Computed values

- gas-phase dissociative ionization e⁻ + HfF3(NMe2) → HfF2(NMe2)⁺ + F + 2 e⁻: r2SCAN-D4//ωB97X-D3(BJ) (remark: not checked against measurements) thermochemical threshold Eth(0 K) 13.69 eV
- TS2 for cleavage of the Zr–O bond of the ZrO2 model cluster Zr(OH)3-OZr(OH)3 by HCl in water, 3 further explicit waters, etchant at 1 mol/L, its parts already together, a path on which the metal first binds the new group; at this point: Zr-O breaks: ωB97M-V/SMD//B3LYP-D4 Wiberg bond index of the Zr–O bond to the leaving group 0.06, IAO net charge q(Zr) of the central atom 1.68 e, leaving-oxygen IAO charge -0.82 e
- gas-phase fragmentation of the SnH2(OH)2⁻ anion to SnH(OH)2⁻ and atomic hydrogen: ωB97M-V//ωB97X-D3(BJ) (remark: not checked against measurements) ΔE_diss(0 K) 0.88 eV
- reaction Si3H8* → SiH3SiHSiH3* + H* on Si-terminated CoSi2(111) precovered with 6.3 CH2CHCH2 per nm², lateral cell area: 1.12 nm²: harmonic transition-state theory on optB88-vdW//rev-vdW-DF2 (remark: the same calculation in rev-vdW-DF2 missed its lab check on clean surfaces' barriers; the surface itself rearranges; an adsorbed state may be short-lived; the search may have missed a lower arrangement of the layer; the barrier may be too low, as DFT didn't follow the whole path) log10 kb (s⁻¹ per site, unit coverages) at 300 °C 3.5
- a free-standing (001) film of 2 cation layers cut from brookite (Pbca) TiO2, indexed on a 9.2 × 5.4 × 5.1 Å cell, bare: r2SCAN+rVV10 (remark: not checked against measurements; the film left that phase as it relaxed, and what it became depends on the search) avg. bond length of surface O (CN = 2) 1.81 angstrom, mean net Bader charge of surface O coordinated to 2 metal atoms -1.09 e
- wurtzite Al0.75Sc0.25N alloyed with Ga at 16.7% of the cation sites, zero pressure, one Al28Sc12Ga8N48 SQS: r2SCAN+rVV10 mean Z* of Al normal to the c axis 2.61 e, mean Z*33 of Al (3 ∥ c) 2.72 e, mean Z* of Ga normal to the c axis 2.65 e, mean Z*33 of Ga (3 ∥ c) 2.78 e, mean Z* of Sc normal to the c axis 3.00 e, mean Z*33 of Sc (3 ∥ c) 3.26 e
- clean (11-20) face of GaN, reaction Mg (adatom) + Ga (top layer) → Mg (top layer) + Ga (adatom) (an adatom's exchange into the top layer), lateral cell area of 1.14 nm²: r2SCAN+rVV10 (remark: not checked against measurements) reaction energy ΔE -0.78 eV
- gaseous TaCl(NMe2), name: chloro(dimethylamido)tantalum: ωB97M-V//ωB97X-D3(BJ) (remark: a ground state's spin is unsure; spin-contaminated) contribution of tantalum 6s atomic orbitals to the molecular orbital that loses an electron on vertical ionization 52 %, contribution of tantalum 5d atomic orbitals to the molecular orbital that loses an electron on vertical ionization 43 %, RMS radius of the orbital vacated by vertical ionization 1.7 angstrom
- amorphous In2O3, In atom (with a share of the trapped electrons; neighbours O at 2.09, 2.14, 2.14 and 2.47 Å; nearest metal In at 3.04 Å; 4.18 Å from the defect) at interstitial H (charge -1; as a hydroxyl; nearest metals In at 2.3 Å, In at 2.6 Å, In at 2.7 Å, In at 2.8 Å and In at 3.0 Å): LAK ΔSCF on r2SCAN geometries (remark: not checked against measurements; a learned potential made the glass; it may ionize in a larger cell; metals trap two of the electrons, and in HSE06 such forms are almost never as stable as charge +1; includes a lasting rearrangement of the glass; without the cell's charged background, about 0.2 eV higher per unit of positive charge) indium 3d core-level binding energy minus its mean value in the film without defects -0.43 eV
- substitutional Mo (Si site) at the (110) twin boundary of NiSi in the MnP structure, number of solute atoms per unit GB area = 2.94 nm⁻²: LAK + Landauer transport (remark: the same calculation in r2SCAN missed its lab check on pure metals' clean boundaries; may not be converged) ΔγGB (specific resistance change from the clean GB) 0.95 fΩ m², AR 2.13 fΩ m², ⟨R⟩, average electron reflection probability 56.2 %, ballistic Landauer conductance per unit area 0.2631 ×10¹⁵ S/m²
- TiCl4* dissociation to TiCl3* and Cl* on C54-phase TiSi2(131) with mixed Si/Ti termination (indexed with a < b < c): rev-vdW-DF2 (remark: this method puts whole depositions too far uphill) reaction energy E_rxn, non-interacting separate adsorbates -1.00 eV
- clean tungsten (110) surface, reaction HfI4 → HfI3* + I* at a full inhibitor layer of 3-hexyne (bound by hexyne → C6H9* + ½ H2; 3.4 per nm²), less one molecule per cell,, slab cell with a surface area of 1.48 nm²: rev-vdW-DF2//r2SCAN+rVV10 (remark: not checked against measurements; an unconfirmed saddle) transition-state level, with the zero of energy at the separated reactants -1.98 eV, change in transition-state energy due to the inhibitor (inhibited − uninhibited, most favorable site on each) 2.72 eV